- GaSF, neutral Ga vacancy in a sheet, 48-atom cell: r²SCAN (remark: doubtful) ionization potential 7.15 eV
- Cu2SnTe3 (copper tin telluride) (#44), (100) face, 4.3 Å thick: DFT-LDA ionization potential 4.76 eV
- In3Ga2P5 (Imm2), (010) surface, 10.1 Å film: GGA-PBEsol ionization potential 5.04 eV
- Mg2ZrO4 (C2/m), (010) surface, 5.0 Å film: optB86b-vdW ionization potential 3.97 eV
- Ga2Al3PAs4(100) (#44), 8.0 Å thick: DFT-LDA ionization potential 5.33 eV
- Ba2CdP2 (barium cadmium phosphide) (#36), (100) face, 6.7 Å thick: r²SCAN ionization potential 3.39 eV
- Ga5PAs2Sb2(100) (#119), 6.2 Å thick: r²SCAN ionization potential 4.88 eV
- Hf2PtNiSi2 (hafnium platinum nickel silicide) (#160), (11-20) face, 8.3 Å thick: HSE12s ionization potential 4.10 eV
- LaFe2AlO6 (lanthanum iron aluminum oxide) (#44), (100) face, 5.6 Å thick: r²SCAN ionization potential 4.60 eV
- Mg2Cd3Te5 (Imm2), (100) surface, 4.6 Å film: HISS ionization potential 6.39 eV
- SnTeS4 (#10), 2D form, number of layers: 2: optPBE-vdW ionization potential 6.10 eV
- Ca3W2N6 (calcium tungsten nitride) (#139), (101) face, 11.4 Å thick: r2SCAN+SOC ionization potential 4.07 eV
- Ra2Si (radium silicide) (#225), (110) face, 11.4 Å thick: r²SCAN ionization potential 2.36 eV
- SrSiV2O8(10-10) (#147), 13.8 Å thick: r²SCAN ionization potential 8.64 eV
- Cs2GeBr6(111) (#225), 12.3 Å thick: r²SCAN ionization potential 6.33 eV
- NbO2 (niobium oxide) (#14), (001) face, 10.1 Å thick: DFT-LDA ionization potential 4.99 eV
- AgPbSeF(100) (#129), 8.2 Å thick: r²SCAN ionization potential 4.94 eV
- SrCaAg2As2 (strontium calcium silver arsenide) (#164), (11-20) face, 11.1 Å thick: HISS ionization potential 4.15 eV
- PbSnSSe(10-10) (#166), 3.6 Å thick: GGA-PBEsol ionization potential 4.59 eV
- chalcopyrite CuBSe2 (I-42d), (110) surface, 9.3 Å film: GGA-PBEsol ionization potential 5.12 eV
- Cs2Pt2NiSe4 (cesium platinum nickel selenide) (#69), (110) face, 5.7 Å thick: r²SCAN ionization potential 3.75 eV
- Tl2CdGeS4 (I-42m), (100) surface, 3.8 Å film: GGA-PBEsol ionization potential 5.62 eV
- ZrGeO4 (I41/amd), (110) surface, 11.9 Å film: GGA-PBEsol ionization potential 7.79 eV
- KClF2(11-20) (#166), 10.8 Å thick: r²SCAN ionization potential 6.67 eV